Calculated properties

r²SCAN+rVV10 predicts that Eu2PI in R-3m has a volume-normalized absorption cross section of a small nanosphere in water (400–700 nm) of 8.3 μm²/μm³ and a volume-normalized absorption cross section of a small nanosphere in water (700–1350 nm) of 6.2 μm²/μm³. r2SCAN meta-GGA predicts that Sn12Au4La in Im-3 has a volume-normalized absorption cross section of a small nanosphere in water (400–700 nm) of 9.8 μm²/μm³ and a volume-normalized absorption cross section of a small nanosphere in water (700–1350 nm) of 2.3 μm²/μm³. r2SCAN meta-GGA gives Al2GaPdSc4 in R-3m a volume-normalized absorption cross section of a small nanosphere in water (400–700 nm) of 16 μm²/μm³ and a volume-normalized absorption cross section of a small nanosphere in water (700–1350 nm) of 6.1 μm²/μm³. r2SCAN meta-GGA gives Al3Ni5Si2 in Cmcm a volume-normalized absorption cross section of a small nanosphere in water (400–700 nm) of 19 μm²/μm³ and a volume-normalized absorption cross section of a small nanosphere in water (700–1350 nm) of 6.5 μm²/μm³. r2SCAN meta-GGA gives Al9Co3Y2 in Cmcm a volume-normalized absorption cross section of a small nanosphere in water (400–700 nm) of 9.3 μm²/μm³ and a volume-normalized absorption cross section of a small nanosphere in water (700–1350 nm) of 3.7 μm²/μm³. r2SCAN meta-GGA gives AlZnHf in P-6m2 a volume-normalized absorption cross section of a small nanosphere in water (400–700 nm) of 12 μm²/μm³ and a volume-normalized absorption cross section of a small nanosphere in water (700–1350 nm) of 5.4 μm²/μm³. r2SCAN meta-GGA gives Ga4CuPt3Sr2 in P-4m2 a volume-normalized absorption cross section of a small nanosphere in water (400–700 nm) of 27 μm²/μm³ and a volume-normalized absorption cross section of a small nanosphere in water (700–1350 nm) of 4.7 μm²/μm³. r2SCAN meta-GGA predicts that Ga3RhScY2Ge2 in Amm2 has a volume-normalized absorption cross section of a small nanosphere in water (400–700 nm) of 10 μm²/μm³ and a volume-normalized absorption cross section of a small nanosphere in water (700–1350 nm) of 2.9 μm²/μm³. r²SCAN+U gives delafossite CuEuO2 a volume-normalized absorption cross section of a small nanosphere in water (400–700 nm) of 2.5 μm²/μm³ and a volume-normalized absorption cross section of a small nanosphere in water (700–1350 nm) of 6.0 μm²/μm³. r2SCAN meta-GGA predicts that MoNb in Pm-3m has a volume-normalized absorption cross section of a small nanosphere in water (400–700 nm) of 12 μm²/μm³ and a volume-normalized absorption cross section of a small nanosphere in water (700–1350 nm) of 3.8 μm²/μm³. r2SCAN meta-GGA gives Ga4PtSr2Ge3 in P-4m2 a volume-normalized absorption cross section of a small nanosphere in water (400–700 nm) of 14 μm²/μm³ and a volume-normalized absorption cross section of a small nanosphere in water (700–1350 nm) of 4.5 μm²/μm³. r2SCAN meta-GGA gives Sc2Dy3S7 in C2/m a volume-normalized absorption cross section of a small nanosphere in water (400–700 nm) of 1.7 μm²/μm³ and a volume-normalized absorption cross section of a small nanosphere in water (700–1350 nm) of 8.7 μm²/μm³. r2SCAN meta-GGA predicts that beta-nickel sulphide has a volume-normalized absorption cross section of a small nanosphere in water (400–700 nm) of 22 μm²/μm³ and a volume-normalized absorption cross section of a small nanosphere in water (700–1350 nm) of 4.3 μm²/μm³. r2SCAN meta-GGA predicts that InIr6La12 in Im-3 has a volume-normalized absorption cross section of a small nanosphere in water (400–700 nm) of 18 μm²/μm³ and a volume-normalized absorption cross section of a small nanosphere in water (700–1350 nm) of 4.7 μm²/μm³. r²SCAN+rVV10 gives BaRhBi2 in Cmcm a volume-normalized absorption cross section of a small nanosphere in water (400–700 nm) of 21 μm²/μm³ and a volume-normalized absorption cross section of a small nanosphere in water (700–1350 nm) of 8.3 μm²/μm³. r2SCAN meta-GGA gives SnAu2Tb2 in P4/mbm a volume-normalized absorption cross section of a small nanosphere in water (400–700 nm) of 17 μm²/μm³ and a volume-normalized absorption cross section of a small nanosphere in water (700–1350 nm) of 4.1 μm²/μm³.